{"compound": "ordered Mg0.375Cd0.25Zn0.375O", "space_group": "#8", "system": "S incorporated on the O sublattice (site 4 of 8), on 1 of 16 sublattice sites", "method": "M05-2X", "calculated maximum bandgap in the neighbourhood of the Fermi energy [eV]": 5.225, "calculated HOMO-LUMO energy gap ΔEHL [eV]": 5.225}
{"compound": "CoNi2 intermetallic", "space_group": "#15", "system": "(110) surface, 10.6 Å thick film", "method": "GAM", "near-Fermi-level density of states (DOS, window half-width ≈ 0.2 eV) [states/eV per atom]": 1.381, "spin polarization near the Fermi level [%]": -77.09, "max. atomic spin moment ms [μB]": 1.931}
{"compound": "Hf2Zr3N4", "space_group": "P-3m1", "system": "(10-10) surface, 5.6 Å film", "method": "DFT-PBEsol", "surface energy [J m⁻²]": 2.70}
{"compound": "NbCu2 intermetallic", "space_group": "#191", "system": "(10-10) surface, 11.0 Å thick film", "method": "DFT-PBEsol", "work function φ [eV]": 5.16}
{"compound": "Ru3RhCo3 intermetallic", "space_group": "#160", "method": "DFT-PBEsol", "near-Fermi-level density of states (DOS, window half-width ≈ 0.2 eV) [states/eV per atom]": 1.251, "spin polarization near the Fermi level [%]": -18.33, "max. atomic spin moment ms [μB]": 1.531}
{"compound": "Na2Ba2UO2S4", "space_group": "#2", "method": "DFT-r2SCAN", "unit-cell parameter a [Å]": 6.395, "lattice parameter b [Å]": 6.743, "lattice constant c [Å]": 6.793}
{"compound": "ordered Mg1.5Zn0.5GeO4", "space_group": "#166", "method": "DFT-PBEsol", "calculated maximum bandgap in the neighbourhood of the Fermi energy [eV]": 2.341, "calculated HOMO-LUMO energy gap ΔEHL [eV]": 2.341}
{"compound": "strontium tin sulfide SrSnS2", "space_group": "#11", "system": "(100) surface, 4.2 Å thick film", "method": "HISS", "IP [eV]": 5.02}
{"compound": "Ti2CoAl2 intermetallic", "space_group": "#107", "system": "neutral Ti-on-Co antisite, 25-site supercell, all Δμ = 0 relative to the elemental phases", "method": "PET-OMat-S (machine-learned potential)", "defect formation enthalpy ΔHf [eV]": 1.62}
{"compound": "PdNi2B", "space_group": "Cmcm", "system": "(001) surface, 13.3 Å film", "method": "optB88-vdW", "remark": "doubtful: it includes the strain energy of another functional's geometry", "surface energy [J m⁻²]": 2.35}
{"compound": "Mg2Pd intermetallic", "space_group": "#140", "system": "(101) surface, 6.3 Å thick film", "method": "DFT-r2SCAN", "remark": "doubtful", "near-Fermi-level density of states (DOS, window half-width ≈ 0.2 eV) [states/eV per atom]": 0.389}
{"compound": "TiIr4Zn2Ga intermetallic", "space_group": "#123", "system": "Mo incorporated on the Ti sublattice, on 1 of 4 sublattice sites", "method": "r2SCAN+SOC", "substitution energy E_sub [eV]": 2.65}
{"compound": "Pt4Cu3", "space_group": "I4/mmm", "system": "(100) surface, 6.8 Å film", "method": "SevenNet-l3i5 (machine-learned potential)", "surface energy [J m⁻²]": 1.81}
{"compound": "orthorhombic copper germanate", "space_group": "#51", "system": "P incorporated on the O sublattice (3-fold site), on 1 of 24 sublattice sites", "method": "mBEEF", "remark": "not the ground state", "max. atomic spin moment ms [μB]": 0.718}
{"compound": "magnesium silver gallium selenide Mg2AgGaSe4", "space_group": "#121", "system": "Cd incorporated on the Ag sublattice, on 1 of 8 sublattice sites", "method": "DFT-HSE06", "calculated maximum bandgap in the neighbourhood of the Fermi energy [eV]": 2.284, "calculated HOMO-LUMO energy gap ΔEHL [eV]": 0.000}
{"compound": "Ni3Cu4 intermetallic", "space_group": "#139", "system": "neutral Ni vacancy (next to 4 Cu and 8 Ni), in the copper-rich limit, using a cell of 35 atoms", "method": "DFT-r2SCAN", "defect formation enthalpy ΔHf [eV]": 1.54}
{"compound": "cesium mercury phosphide Cs4HgP2", "space_group": "#166", "method": "DFT (LDA)", "remark": "doubtful: it includes the strain energy of another functional's geometry", "ΔHf [eV per atom]": -0.47}
{"compound": "NbO", "space_group": "Pm-3m", "method": "r2SCAN-L", "near-Fermi-level density of states (DOS, window half-width ≈ 0.4 eV) [states/eV per atom]": 0.396}
{"compound": "Rb2NaIrCl6", "space_group": "P-3m1", "system": "(11-20) surface, 7.0 Å film", "method": "HSEsol", "CBM depth below vacuum [eV]": 2.60}
{"compound": "CoSn intermetallic", "system": "(10-10) surface slab, ~10 Å thick, outermost Sn replaced by Pb", "method": "DFT-r2SCAN", "magnetization M [μB/atom]": 0.69}
{"compound": "Ca2RhPt3Si4", "space_group": "P-4m2", "system": "neutral Pt vacancy (4-fold site), 40-atom cell", "method": "DFT-r2SCAN", "mean radial displacement of the defect's first coordination shell (positive outward) [Å]": -0.117, "maximum host-atom displacement [Å]": 0.145}
{"compound": "beta-yttrium disilicate", "space_group": "#12", "system": "Re incorporated on the Si sublattice, on 1 of 6 sublattice sites", "method": "DFT-HSE06", "calculated maximum bandgap in the neighbourhood of the Fermi energy [eV]": 2.915, "calculated HOMO-LUMO energy gap ΔEHL [eV]": 2.163, "total magnetization of the cell [μB]": 1, "max. atomic spin moment ms [μB]": 0.517}
{"compound": "rubidium platinum oxide Rb3PtO4", "space_group": "#139", "method": "r2SCAN+rVV10", "near-Fermi-level density of states (DOS, window half-width ≈ 0.4 eV) [states/eV per atom]": 0.940}
{"compound": "α-K3NiO2", "system": "neutral interstitial H, 24-site supercell, all Δμ = 0 relative to the elemental phases", "method": "mBEEF", "remark": "doubtful: it includes the strain energy of another functional's geometry", "defect formation enthalpy ΔHf [eV]": 0.22}
{"compound": "ordered Ga0.6Al0.4P0.2Sb0.8", "space_group": "#160", "method": "DFT-PBEsol", "near-Fermi-level density of states (DOS, window half-width ≈ 0.2 eV) [states/eV per atom]": 0.039, "G_VRH [GPa]": 30.90, "E_VRH [GPa]": 78.30, "elastic stiffness constant C11 [GPa]": 99.74, "elastic stiffness constant C12 [GPa]": 35.42, "elastic stiffness constant C13 [GPa]": 30.01}
{"compound": "hafnium zirconium cobalt silicide HfZrCoSi2", "space_group": "#12", "system": "(010) surface, 5.8 Å thick film", "method": "DFT-HSE06", "remark": "doubtful: it includes the strain energy of another functional's geometry", "surface energy [J m⁻²]": 2.66}
{"compound": "V2WCr3 intermetallic", "space_group": "#65", "system": "(100) surface, 8.3 Å thick film", "method": "DFT-PBEsol", "surface energy [J m⁻²]": 3.36}
{"compound": "iridium aluminum oxide IrAlO4", "space_group": "#109", "method": "DFT-HSE06", "ΔHf [eV per atom]": -1.65}
{"compound": "calcium molybdenum nitride Ca2MoN3", "space_group": "#2", "method": "DFT-r2SCAN", "remark": "doubtful", "orientationally averaged effective hole mass (harmonic average) [m_0]": 1.482}
{"compound": "MgCd4O5", "space_group": "I4/m", "method": "DFT-PBEsol", "ΔHf [eV per atom]": -1.37}
{"compound": "Rh4Ni intermetallic", "space_group": "#166", "method": "WC", "remark": "doubtful: it includes the strain energy of another functional's geometry", "ΔHf [eV per atom]": 0.04}
{"compound": "Rb2NaInI4", "space_group": "P2/m", "system": "Br substituting for I (next to 2 In, 1 Na and 3 Rb), 1 in 16", "method": "r2SCAN0", "calculated maximum bandgap in the neighbourhood of the Fermi energy [eV]": 4.357, "calculated HOMO-LUMO energy gap ΔEHL [eV]": 4.357}